DFT results

ordered Sc0.25In0.75N (Pm-3m) by LDA → wavenumber of the lowest-lying optical phonon at the Brillouin zone centre (negative if imaginary) 118.1 cm^-1
beryllium selenate (I-4) by LAK → E_f -1.48 eV atom⁻¹; vs measured: BeSeO4 (phase not stated): formation enthalpy = -890.36 kJ/mol, or -1.538 eV/atom (298.15 K)